Calculated properties

olivine-type MgAl2S4, Fe_Mg center | HSE06 | trap level E_t − E_v (+1/0): 0.85 eV | trap depth E_c − E_t (+1/0): 3.22 eV | trap level E_t − E_v (0/-1): 3.63 eV | trap depth E_c − E_t (0/-1): 0.43 eV
K2Zn(H2P2O7)2·2H2O in P-1, No. 2, O_i center | HSE06 | trap level E_t − E_v (-1/-2): 3.23 eV | trap depth E_c − E_t (-1/-2): 3.90 eV
ZnInPS in R3m, No. 160, Li_Zn center | DD-RSH-CAM | trap level E_t − E_v (0/-1): 0.05 eV | trap depth E_c − E_t (0/-1): 1.90 eV
beta-Si3N4 in P63/m, N vacancy, site 2c at 1/3 2/3 0.25 | HSE06 (remark: further charges may be stable) | trap level E_t − E_v (+1/0): 2.85 eV | trap depth E_c − E_t (+1/0): 2.92 eV | trap level E_t − E_v (-1/-2): 5.31 eV | trap depth E_c − E_t (-1/-2): 0.46 eV | trap level E_t − E_v (-2/-3): 5.39 eV | trap depth E_c − E_t (-2/-3): 0.37 eV
HfZrO4 in Pc, La on Zr's site next to W on Hf's site, an ordered alloy | r2SCAN | trap level E_t − E_v (+2/+1): -0.15 eV | trap level E_t − E_v (+1/0): 2.58 eV | trap level E_t − E_v (0/-1): 3.07 eV | trap level E_t − E_v (-1/-2): 4.15 eV | trap level E_t − E_v (-2/-3): 4.06 eV
wurtzite BeSe in P63mc, Al on Be's site | HSE06 | trap level E_t − E_v (+1/-1): 3.39 eV | trap depth E_c − E_t (+1/-1): 0.73 eV
strontium zirconium oxide Sr2Zr7O16 in R-3, No. 148, Li_Sr center | DD-RSH-CAM | trap level E_t − E_v (+2/+1): 1.84 eV | trap depth E_c − E_t (+2/+1): 4.98 eV | trap level E_t − E_v (+1/-1): 2.25 eV | trap depth E_c − E_t (+1/-1): 4.57 eV
ordered GeSe0.75S0.25 in P-1, No. 2, Hf_Ge center, Wyckoff site 2i, x = 0.24, y = 0.62, z = 0.62 | HSE06 (remark: further charges may be stable) | trap level E_t − E_v (+2/+1): 0.81 eV | trap depth E_c − E_t (+2/+1): 0.65 eV
BaAgTeF in P4/nmm, No. 129, V_Te center | HSE06 (remark: further charges may be stable) | trap level E_t − E_v (+2/0): 0.49 eV | trap depth E_c − E_t (+2/0): 2.03 eV | trap level E_t − E_v (0/-1): 2.22 eV | trap depth E_c − E_t (0/-1): 0.30 eV | trap level E_t − E_v (-1/-2): 2.31 eV | trap depth E_c − E_t (-1/-2): 0.21 eV
Na2Ca3Si6O16 in P-1, No. 2, Na_Ca center, Wyckoff site 2i, x = 0.47, y = 0.62, z = 0.62 | HSE06 (remark: further charges may be stable) | trap level E_t − E_v (0/-1): 0.74 eV | trap depth E_c − E_t (0/-1): 5.35 eV
3C-SiC, P_Si–V_Si complex | HSE06 (remark: P_Si–v_Si(+1) can rearrange into a lower defect; P_Si–v_Si can rearrange into a lower defect) | trap level E_t − E_v (+1/0): 0.89 eV | trap depth E_c − E_t (+1/0): 1.34 eV
monoclinic HfO2, In_Hf–Ti_Hf complex | PBE0 (remark: the host may rearrange around In_Hf–Ti_Hf(+1)) | trap level E_t − E_v (+1/0): 0.79 eV